Formula, Functional, Remark, d(Zr–I) at the transition state for the bond being cleaved [Å], "d_TS(Al-I), forming bond [Å]", "Transition-state imaginary-mode wavenumber with immobile slab atoms, sign dropped [cm⁻¹]", Total net Bader charge of the adsorbed species in the TS geometry [e], "ZPE correction to E_a,fwd [eV]"
"surface I-transfer reaction Al(N(CH3)2)3* + ZrI4* → Al(N(CH3)2)3I* + ZrI3* on ZrAl3(110) (D023 structure, Al-terminated)", rev-vdW-DF2, "a lower path, on which other bonds change too, may exist", 4.65, 3.10, 56, -1.71, 0.01